Computed values

1. magnesium and silicon co-doped Al0.75Sc0.25N, hexagonal BN-like polymorph with planarity enforced, 2.08% and 2.08% of cation sites respectively, zero stress, one Al34Sc12SiMgN48 special quasirandom structure (SQS): r²SCAN+rVV10 average Bader charge per Al atom 2.52 e, average Bader charge per Sc atom 1.88 e, average Bader charge per Mg atom 1.70 e, average Bader charge per Si atom 3.14 e, average Bader charge per N atom -2.35 e
2. magnesium and tin co-doped AlN, hexagonal BN-like polymorph with planarity enforced, 25% and 25% of cation sites respectively, zero stress, one Al24Mg12Sn12N48 special quasirandom structure (SQS): r²SCAN+rVV10 average Bader charge per Al atom 2.51 e, average Bader charge per Mg atom 1.71 e, average Bader charge per Sn atom 2.12 e, average Bader charge per N atom -2.21 e
3. zinc and zirconium co-doped Al0.75Sc0.25N, hexagonal BN-like polymorph with planarity enforced, 2.08% and 2.08% of cation sites respectively, zero stress, one Al34Sc12ZrZnN48 special quasirandom structure (SQS): r²SCAN+rVV10 average Bader charge per Al atom 2.51 e, average Bader charge per Sc atom 1.88 e, average Bader charge per Zn atom 1.13 e, average Bader charge per Zr atom 2.34 e, average Bader charge per N atom -2.32 e
4. m-ZrO2 (space group P21/c) with Al substituting 12.5% of the cations, 3.12% of the O sites vacant for charge compensation and the dopants clustered on adjacent sites, Zr28Al4O62 cell at its equilibrium lattice parameters: r²SCAN+rVV10 average Bader charge per Al atom 2.59 e, average Bader charge per Zr atom 2.68 e, average Bader charge per O atom -1.38 e
5. rock salt Al0.75Sc0.25N with Mg on 2.08% of the cation sites and Hf on 2.08% of the cation sites, stress-free, one quasi-random Al34Sc12HfMgN48 cell: r²SCAN+rVV10 average Bader charge per Al atom 2.53 e, average Bader charge per Sc atom 1.89 e, average Bader charge per Mg atom 1.71 e, average Bader charge per Hf atom 2.42 e, average Bader charge per N atom -2.35 e
6. gallium and lutetium co-doped AlN, hexagonal BN-like polymorph with planarity enforced, 12.5% and 12.5% of cation sites respectively, zero stress, one Al36Ga6Lu6N48 special quasirandom structure (SQS): r²SCAN+rVV10 average Bader charge per Al atom 2.52 e, average Bader charge per Lu atom 1.92 e, average Bader charge per Ga atom 1.70 e, average Bader charge per N atom -2.34 e
7. zinc and zirconium co-doped AlN, hexagonal BN-like polymorph with planarity enforced, 16.7% and 16.7% of cation sites respectively, film constrained in plane to the (0001) net of the wurtzite phase, equibiaxial strain +2%, alloy modeled by one Al32Zn8Zr8N48 SQS: r²SCAN+rVV10 average Bader charge per Al atom 2.52 e, average Bader charge per Zn atom 1.12 e, average Bader charge per Zr atom 2.29 e, average Bader charge per N atom -2.25 e
8. rock salt Al0.75Sc0.25N with C on 4.17% of the anion sites and O on 4.17% of the anion sites, stress-free, one quasi-random Al36Sc12C2N44O2 cell: r²SCAN+rVV10 average Bader charge per Al atom 2.53 e, average Bader charge per Sc atom 1.89 e, average Bader charge per N atom -2.38 e, average Bader charge per C atom -2.75 e, average Bader charge per O atom -1.62 e
9. beryllium and silicon co-doped AlN, hexagonal BN-like polymorph with planarity enforced, 4.17% and 4.17% of cation sites respectively, zero stress, one Al44Be2Si2N48 special quasirandom structure (SQS): r²SCAN+rVV10 average Bader charge per Al atom 2.53 e, average Bader charge per Be atom 1.75 e, average Bader charge per Si atom 3.17 e, average Bader charge per N atom -2.52 e
10. zinc and hafnium co-doped AlN, hexagonal BN-like polymorph with planarity enforced, 16.7% and 16.7% of cation sites respectively, film constrained in plane to the (0001) net of the wurtzite phase, equibiaxial strain -3%, alloy modeled by one Al32Zn8Hf8N48 SQS: r²SCAN+rVV10 average Bader charge per Al atom 2.50 e, average Bader charge per Zn atom 1.05 e, average Bader charge per Hf atom 2.33 e, average Bader charge per N atom -2.23 e
11. boron and lanthanum co-doped AlN, hexagonal BN-like polymorph with planarity enforced, 8.33% and 8.33% of cation sites respectively, zero stress, one Al40B4La4N48 special quasirandom structure (SQS): r²SCAN+rVV10 average Bader charge per Al atom 2.51 e, average Bader charge per B atom 2.24 e, average Bader charge per La atom 1.78 e, average Bader charge per N atom -2.42 e
12. zinc and molybdenum co-doped AlN, hexagonal BN-like polymorph with planarity enforced, 25% and 8.33% of cation sites respectively, zero stress, one Al32Zn12Mo4N48 special quasirandom structure (SQS): r²SCAN+rVV10 (remark: an electronic state is unsure) average Bader charge per Al atom 2.52 e, average Bader charge per Mo atom 2.18 e, average Bader charge per Zn atom 1.17 e, average Bader charge per N atom -2.15 e